* GdPoAt in Pmmn: r2SCAN+rVV10 average Gd Bader charge 1.72 e, average Po Bader charge -1.11 e, average At Bader charge -0.61 e
* AlAg<sub>3</sub>Sr in Cmcm, #63: DFT-r2SCAN average Sr Bader charge 1.38 e, average Ag Bader charge -0.74 e, average Al Bader charge 0.85 e
* AgFeZr<sub>4</sub> in P4/mcc, #124: DFT-r2SCAN average Zr Bader charge 0.83 e, average Fe Bader charge -2.01 e, average Ag Bader charge -1.30 e
* In<sub>2</sub>Ru<sub>3</sub>Nb<sub>2</sub> in R-3m, #166: DFT-r2SCAN average Nb Bader charge 1.24 e, average Ru Bader charge -1.00 e, average In Bader charge 0.26 e
* Ba3YZr2O9 in P-3m1: DFT-r2SCAN average Ba Bader charge 1.59 e, average Y Bader charge 2.20 e, average Zr Bader charge 2.64 e, average O Bader charge -1.36 e
* GaRhV in P6<sub>3</sub>/mmc, #194: DFT-r2SCAN average V Bader charge 0.95 e, average Rh Bader charge -1.09 e, average Ga Bader charge 0.13 e
* Zn<sub>2</sub>MoTi<sub>5</sub> in I4/mmm, #139: DFT-r2SCAN average Ti Bader charge 0.87 e, average Mo Bader charge -2.02 e, average Zn Bader charge -1.16 e
* Al<sub>5</sub>Zn<sub>4</sub>Ag in C2/m, #12: DFT-r2SCAN average Ag Bader charge -0.94 e, average Zn Bader charge -0.39 e, average Al Bader charge 0.50 e